Calculated properties

WSe$_{2}$ (P6$_{3}$/mmc), 2H structure, tensile strain applied along [0001], other strain components free to relax | r2SCAN+rVV10 | length of the most stretched W–Se bond at 0% tensile strain: 2.531 Å | length of the most stretched W–Se bond at 1% tensile strain: 2.532 Å | length of the most stretched W–Se bond at 2.5% tensile strain: 2.532 Å | length of the most stretched W–Se bond at 5% tensile strain: 2.533 Å | length of the most stretched W–Se bond at 7.5% tensile strain: 2.533 Å | length of the most stretched W–Se bond at 8.8% tensile strain: 2.533 Å